Within DFT-r2SCAN, S on the O site (SO) in monoclinic HfO$_2$ (on the O site with 3 Hf neighbours at a mean 2.08 Å, net spin 0 μB at charge +8 and 1 μB at charge +7) (remark: it has rearranged away from the named sites; the same atoms are lower as another defect; one charge is never the lowest (negative U); an unsure charge correction; the carrier changes its orbital on the way; one vibration describes it poorly; the host also self-traps holes; from an extrapolated curve; such barriers missed their lab check, and real ones can be far lower) is found to have a Marcus capture barrier (hole capture at charge +7) of 0.56 eV.